DFT results

Q: What does PBEsol give for Hg2In (I4/mmm)?
A: The near-Fermi-level density of states (DOS, window half-width ≈ 0.2 eV) is 0.348 states/eV per atom and the mean carrier speed at the Fermi energy is 13.00 10⁵ m/s.

Task: estimate the r²SCAN result for Ti₃Ir₃GeSi₂ (P6̄2m, no. 189).
Answer: near-Fermi-level density of states (DOS, window half-width ≈ 0.2 eV) 0.591 states/eV per atom

Q: What does PBE give for rubidium graphite (P6/mmm, no. 191) (-1.5% biaxial strain in the (0001) plane) (remark: doubtful)?
A: The near-Fermi-level density of states (DOS, window half-width ≈ 0.2 eV) is 0.229 states/eV per atom.

Q: What does SCAN give for MgY₂C₂ (P6̄m2, no. 187) (remark: doubtful)?
A: The near-Fermi-level density of states (DOS, window half-width ≈ 0.2 eV) is 0.061 states/eV per atom.

Q: What does LDA give for 6R-TaSe2 (R3m) (started as R3m (form 2))?
A: The near-Fermi-level density of states (DOS, window half-width ≈ 0.2 eV) is 0.600 states/eV per atom.

Measurements on PdCo (phase not stated) find an ordered moment of 2 μB (for Co, neutron diffraction).
Task: estimate the PBE result for PdCo (P-6m2).
Answer: near-Fermi-level density of states (DOS, window half-width ≈ 0.2 eV) 1.086 states/eV per atom, mean carrier speed at the Fermi energy 3.179 10⁵ m/s, spin polarization around the Fermi energy -74.86 %, maximum local spin moment 1.959 μ_B, ħω_p (directional average) 6.153 eV and intraband plasma frequency ωp (E ∥ ab) 6.291 eV

Q: What does LAK give for CrPtS₄ (P2/m, no. 10)?
A: The near-Fermi-level density of states (DOS, window half-width ≈ 0.2 eV) is 0.370 states/eV per atom, the spin polarization around the Fermi energy is 18.67 % and the maximum local spin moment is 2.858 μ_B.

Q: What does PBE give for Co₂ZrSi₂ (I4/mmm, no. 139) (-2% biaxial strain in the (110) plane)?
A: The near-Fermi-level density of states (DOS, window half-width ≈ 0.2 eV) is 0.541 states/eV per atom, the strain energy per atom is 14.16 meV per atom and the average in-plane stress (tensile positive) is -8.531 GPa.